Ni26Bi15S16 (space group P1, no. 1), (001) surface; r²SCAN; adsorption energy of intact H2 (r²SCAN) -0.69 eV
LiIrGaAl (space group F-43m, no. 216), (111) surface; r²SCAN; adsorption energy of intact H2 (r²SCAN) -0.08 eV
Pd6Ge2S (space group P-62m, no. 189), (11-21) surface; r²SCAN; adsorption energy of intact H2 (r²SCAN) -0.19 eV
NaNi17CuIn36Sn5 (space group P1, no. 1), (010) surface; r²SCAN; adsorption energy of intact H2 (r²SCAN) -0.40 eV
CdIn2SnAs4 (space group I-42m), (102) surface; r²SCAN; adsorption energy of intact H2 (r²SCAN) -0.05 eV
Ca2IrO4 (space group P-62m, no. 189), (10-10) surface; r²SCAN; adsorption energy of intact H2 (r²SCAN) -0.15 eV
MnPt4 (space group P2/m, no. 10), (001) surface; r²SCAN; adsorption energy of intact H2 (r²SCAN) -0.19 eV
Sr2LaTaO6 (space group P21/c), (100) surface; r²SCAN; adsorption energy of intact H2 (r²SCAN) -0.12 eV
RhPdCu2ZnAl3 (space group P4mm, no. 99), (110) surface; r²SCAN; adsorption energy of intact H2 (r²SCAN) -0.39 eV
CaGa4O7 (space group C2/c, no. 15), (100) surface; r²SCAN; adsorption energy of intact H2 (r²SCAN) -0.12 eV
aluminum niobate (space group I4_1md, no. 109), (110) surface; r²SCAN; adsorption energy of intact H2 (r²SCAN) -0.20 eV
Zr3TlC2S2 (space group R-3m, no. 166), (0001) surface; r²SCAN; adsorption energy of intact H2 (r²SCAN) -0.06 eV
TaMoO4 (space group P2/c), (11-1) surface; r²SCAN; adsorption energy of intact H2 (r²SCAN) -0.43 eV
SrMo2Si2C (space group P4/mmm, no. 123), (001) surface; r²SCAN; adsorption energy of intact H2 (r²SCAN) -0.13 eV
La3NiInS7 (space group P6_3, no. 173), (10-10) surface; r²SCAN; adsorption energy of intact H2 (r²SCAN) -0.13 eV
RuSbAs (space group P2_12_12_1, no. 19), (102) surface; r²SCAN; adsorption energy of intact H2 (r²SCAN) -0.64 eV
MgTaNbO6 (space group Cm), (010) surface; r²SCAN; adsorption energy of intact H2 (r²SCAN) -0.23 eV
Cd2Cr3IrS8 (space group C2/m, no. 12), (010) surface; r²SCAN; adsorption energy of intact H2 (r²SCAN) -0.57 eV
HfRu2Si2 (space group I4/mmm, no. 139), (001) surface; r²SCAN; adsorption energy of intact H2 (r²SCAN) -0.33 eV
Ni9Zn2Ga6Al (space group R-3, no. 148), (11-26) surface; r²SCAN; adsorption energy of intact H2 (r²SCAN) -0.15 eV
Ba3OTe2 (space group Pnma, no. 62), (001) surface; r²SCAN; adsorption energy of intact H2 (r²SCAN) -0.08 eV
IrVO4 (space group Cmmm, no. 65), (010) surface; r²SCAN; adsorption energy of intact H2 (r²SCAN) -0.19 eV
Ni3ZnC (space group Pm-3m), (100) surface; r²SCAN; adsorption energy of intact H2 (r²SCAN) -0.68 eV
Sr3VO4N (space group P21/c), (011) surface; r²SCAN; adsorption energy of intact H2 (r²SCAN) -0.14 eV
La6SiTe5 (space group P-3m1, no. 164), (01-14) surface; r²SCAN; adsorption energy of intact H2 (r²SCAN) -0.14 eV
NiCu4Zn (space group P-6, no. 174), (0001) surface; r²SCAN; adsorption energy of intact H2 (r²SCAN) -0.39 eV
Pd6Ge2Te (space group P-62c), (10-12) surface; r²SCAN; adsorption energy of intact H2 (r²SCAN) -0.29 eV
K6Bi2O (space group C2/m, no. 12), (100) surface; r²SCAN; adsorption energy of intact H2 (r²SCAN) -0.06 eV
FeCoSi2 (space group Fm-3m, no. 225), (211) surface; r²SCAN; adsorption energy of intact H2 (r²SCAN) -0.43 eV
Cu2RhSiSe4 (space group I-42m, no. 121), (101) surface; r²SCAN; adsorption energy of intact H2 (r²SCAN) -0.37 eV
LiNiBi (space group Pnma, no. 62), (101) surface; r²SCAN; adsorption energy of intact H2 (r²SCAN) -0.10 eV
strontium zinc oxide (space group Pnma, no. 62), (101) surface; r²SCAN; adsorption energy of intact H2 (r²SCAN) -0.10 eV